Simulation summary

With r2SCAN, we obtain for 155Gd Mössbauer spectroscopy of Sr2GdWO6 (C2/m) a Gd Mössbauer isomer shift with respect to a source in SmPd3 of 0.46 mm/s, a quadrupolar coupling constant at the Gd nucleus of 4.03 mm/s, an EFG tensor eigenvalue Vzz for Gd of 9.15 ×10²¹ V/m² and an EFG asymmetry (Gd) of 0.98. Calculations on CoZn (Pmma) with r2SCAN yield an Im ε_inter at ħω = 0.5 eV of 64, an Im ε_inter at ħω = 0.75 eV of 56, an Im ε_inter at ħω = 1 eV of 50, an Im ε_inter at ħω = 1.25 eV of 45, an Im ε_inter at ħω = 1.5 eV of 33 and an Im ε_inter at ħω = 2 eV of 20. Calculations on Ba3CrN3 (P6_3/m) with r2SCAN yield a Ba 5d contribution to N(EF) in states per eV per Ba atom of 0.18, a Cr 3d contribution to N(EF) in states per eV per Cr atom of 0.065 and a N 2p contribution to N(EF) in states per eV per N atom of 0.010. Calculations on Sr3PdIn3Ge2 (P-62m) with r2SCAN yield a Sr 4d contribution to N(EF) in states per eV per Sr atom of 0.30, a Pd 4d contribution to N(EF) in states per eV per Pd atom of 0.15, an In 5s contribution to N(EF) in states per eV per In atom of 0.086, an In 5p contribution to N(EF) in states per eV per In atom of 0.39, a Ge 4s contribution to N(EF) in states per eV per Ge atom of 0.018 and a Ge 4p contribution to N(EF) in states per eV per Ge atom of 0.39.